Computed values

Ga-site Tc in indium gallium zinc oxide (space group P2/m) (Ga and Zn ordered in rows, charge +3, spin 1/2, about Cs symmetry, nucleus: Tc with 5 O at 1.76 to 2.11 Å, part of the defect and with the most spin) was studied in r2SCAN on HSE06 geometries (remark: transition-metal guests' couplings missed their lab check; the orbital term is left out, and may be large), where its axial ⁹⁹Tc hyperfine coupling b (A∥ = a + 2b) equals -116 MHz.